Formula	Space group	Method	Result
W6Re2PtC7	R-3m	r²SCAN	cell volume per atom 10.9 Å^3/atom
W35C37	P-6m2	r²SCAN	density 15.33 g/cm^3; signed distance to the hull of all other phases (positive above) 55 meV/atom; E_coh per atom 7.90 eV atom⁻¹; N(E_F) 0.19 per eV per atom
Sn2Ca3As2Se2	P-3m1	r²SCAN	density 4.67 g/cm^3; signed distance to the hull of all other phases (positive above) 1 meV/atom; E_coh per atom 3.99 eV atom⁻¹
aluminum tantalate (AlTaO4)	Pbcn	r²SCAN	rigidity modulus 145 GPa; modulus of elasticity 367 GPa